Computed values

formula & symmetry & system & method & remark & result \\
\hline
Pr$_4$O$_5$Te & P$\bar{3}$m1 & - & r²SCAN & 4f moments left out & magnetic moment 0.00 μB/atom \\
Ti$_{12}$O$_{25}$ & C2/m & - & HSE06 & - & calculated electronic band gap 3.89 eV \\
Hg2BeF4 & P2/c & - & r²SCAN & - & modulus of rigidity (G) 15 GPa; modulus of elasticity in tension 41 GPa \\
MoCuCsO$_4$ & I$\bar{4}$ & - & r2SCAN+U & - & calculated E$_g$^dir 1.93 eV \\
Al$_{16}$InAg$_{15}$Se$_{24}$S$_8$ & P1 & - & HSEsol & - & average volume per atom 23.3 Å3/atom \\
Ni$_4$CaB & P6/mmm & - & PBEsol & - & modulus of rigidity (G) 69 GPa; modulus of elasticity in tension 180 GPa \\
(100)-oriented In$_2$Pd$_2$Ni$_4$N surface & I4/mmm & spin-restricted & r²SCAN & - & work function Φ 4.64 eV \\
NdMg35B72 & P6/mmm & - & r²SCAN & - & E$_f$ -0.18 eV per atom \\
LiGaTe2 & P-4m2 & (112) surface & band alignment (HSE06, as a correction to r2SCAN+rVV10) & about 0.9 eV less on a face of like energy & lower of the HER and OER driving forces at pH 7 for the most stable facet (HSE06) -0.24 eV \\
(111)-oriented Pd$_2$ScSb surface & Fm$\bar{3}$m & - & r²SCAN & - & work function Φ 4.91 eV \\
WBeN$_2$ & P6$_3$mc & - & r2SCAN+rVV10 & - & average volume per atom 8.8 Å3/atom \\
(001)-oriented BiSnPt$_5$ surface & I4/mmm & - & RPBE & - & E$_{ads}$(O) from RPBE 1.79 eV; ΔE_OH* (RPBE) 0.75 eV; RPBE adsorption energy of O relative to that of OH 1.05 eV \\
Pt$_3$Nd$_7$ & P6$_3$mc & - & r²SCAN & - & average volume per atom 29.0 Å3/atom \\
Zn$_4$SrSe$_5$ & P2$_1$3 & - & r²SCAN & - & average volume per atom 24.1 Å3/atom \\
Mg$_{25}$K$_4$ & I$\bar{4}$3m & - & r²SCAN & - & magnetic moment 0.00 μB/atom \\
BeMgTe$_2$ & Pna2$_1$ & - & G0W0 from r2SCAN (with r2SCAN's spin-orbit coupling added) & - & calculated lowest direct energy gap at the G0W0 level including spin–orbit interaction 3.73 eV; calculated E$_g$,dir − E$_g$ (G0W0+SOC) 0.00 eV \\
MnZrSi & P4/nmm & - & r²SCAN & - & B$_0$ 128 GPa \\
(110)-oriented V$_2$Zn$_4$O$_9$ surface & P2$_1$ & - & r²SCAN & - & γ$_{surf}$ 0.63 J/m2 \\
ReSc$_2$Si$_2$ & C2/m & - & r²SCAN & - & magnetic moment 0.00 μB/atom \\
V$_6$Sc$_4$C$_9$ & Cm & - & r²SCAN & - & density 4.89 g/cm3; energy above the convex hull of competing phases 76 meV per atom; atomization energy per atom 6.51 eV per atom; electronic density of states at the Fermi level N(E$_F$) 0.30 per eV per atom \\
Ca15Mg6Sb4As2S12 & C2/m & - & r2SCAN+rVV10 & - & density 3.04 g/cm3; energy above the convex hull of competing phases 116 meV per atom; atomization energy per atom 4.31 eV per atom \\
Cs2Cd3S4 & Ccce & (010) surface & r2SCAN+rVV10 & - & γ$_{surf}$ 0.36 J/m2 \\
BiKTeS & F$\bar{4}$3m & neutral Te vacancy, under tellurium-rich conditions & r2SCAN+rVV10 & - & formation energy E$_f$ 1.89 eV \\
Pt$_2$Sr$_3$Sb$_2$IF & R3m & - & a learned potential, on slabs that it relaxed and DFT didn't & - & average surface energy of the equilibrium crystal shape from slabs relaxed with a machine-learned potential rather than DFT 0.42 J/m2; area fraction of the dominant facet family in the Wulff shape (MLIP-relaxed slabs, no DFT relaxation) 53 %; equilibrium crystal shape (ECS) flatness (slabs relaxed by ML potential, not DFT) 2.53; Wulff shape elongation (MLIP-relaxed slabs, no DFT relaxation) 1; Wulff particle sphericity Ψ (surface slabs relaxed by a machine-learning force field, not DFT) 0.79 \\